Calculated properties

Ta2PbKO6 (space group Fm-3m, No. 225)
functional: r2SCAN
Poisson's ratio (Hill average): 0.303
longitudinal speed of sound in a polycrystal: 6.111 km/s
transverse speed of sound in a polycrystal: 3.247 km/s
elastic Debye temperature: 458.8 K

4H-germanium carbide (space group P6_3mc, No. 186), uniaxial strain ∥ [0001]: -4.5%
functional: r2SCAN+D3(BJ)-ATM
static dielectric constant: 10.3

Ru2Te (space group P6_3/mmc, No. 194)
functional: r2SCAN
formation energy: 0.38 eV/atom

Zn2Au2LaCd (space group P-3m1, No. 164)
functional: SevenNet-0 (machine-learned potential)
volume: 21.1 Å³/atom

Pd2GeO6 (space group C2/m)
functional: MS-PBEl
hole mass (harmonic mean over directions): 2.383 m_e

Ba2LuInAu2Te6 (space group C2/m)
functional: PBEsol
volume: 30.0 Å³/atom

C5H7N11O6 (space group P-1, No. 2), 3 GPa
functional: r2SCAN+D3(BJ)
computed smallest direct gap: 1.909 eV

Ge3Sb2Se2Te4 (space group R3m, No. 160)
functional: rev-vdW-DF2
computed band gap: 0.00 eV

AlB2 (space group P6/mmm), +1% uniaxial strain along [1-100]
functional: GW (G0W0@PBEsol)
density of states within about 0.2 eV of the Fermi level: 0.117 states/eV per atom

PbAs2S4 (space group R-3m, No. 166)
functional: LDA
bulk modulus: 56 GPa

C13H6F4O4Te (space group P2_12_12_1, No. 19)
functional: LDA
remark: doubtful: it includes the strain energy of another functional's geometry
formation energy: -0.49 eV/atom

ZnMnF4 (space group P1, No. 1)
functional: PBEsol
remark: not the ground state
net magnetic moment: 0.83 μB/atom

coesite (silica) (space group C2/c, No. 15)
functional: HSE06
formation energy: -2.94 eV/atom
experiment: formation enthalpy = -907.6 kJ/mol (coesite, 298 K, assessed for consistency with phase equilibria)

iron diboride (space group R-3m, No. 166)
functional: optB88-vdW
density of states within about 0.2 eV of the Fermi level: 0.577 states/eV per atom

Hf3Te (space group I-4, No. 82)
functional: PET-OMAD-S (machine-learned potential)
bulk modulus: 119 GPa

NiCo5Se8 (space group F-43m, No. 216)
functional: MACE-MPA-0 (machine-learned potential)
longitudinal speed of sound in a polycrystal: 4.717 km/s
transverse speed of sound in a polycrystal: 2.377 km/s
elastic Debye temperature: 305.8 K

Cd7STe6 (space group R3m, No. 160), (0001) in-plane biaxial strain of +1%
functional: HSE06
lattice constant a: 4.618 Å
lattice constant c: 77.86 Å
density: 5.488 g/cm³
mean distance to the nearest neighbour: 2.787 Å
shortest distance from S to its first shell of neighbours: 2.554 Å
longest distance from S to its first shell of neighbours: 2.733 Å

Mg5Se4Te (space group I4/m, No. 87)
functional: PBEsol
computed band gap: 1.44 eV

GaCrMn2O6 (space group R3, No. 146)
functional: PBEsol
net magnetic moment: 0.50 μB/atom

InZnGeAs3 (space group Cm, No. 8)
functional: optB88-vdW
remark: doubtful: it includes the strain energy of another functional's geometry
formation energy: -0.13 eV/atom

Ti3SnO8 (space group P2), +0.75% uniaxial strain along [100]
functional: r2SCANh
computed band gap: 3.73 eV

C17H15NO4 (space group P1, No. 1)
functional: HSE06+D3(BJ)
computed smallest direct gap: 3.380 eV

Sn8AuCu (space group C222, No. 21), (010) in-plane biaxial strain of +1.6%
functional: r2SCAN
lattice constant a: 6.511 Å
lattice constant b: 11.69 Å
lattice constant c: 6.538 Å
density: 8.076 g/cm³
mean distance to the nearest neighbour: 2.799 Å
shortest distance from Au to its first shell of neighbours: 2.904 Å

C16H12Te2 (space group P21/c)
functional: DD-r2SCANH
computed band gap: 2.49 eV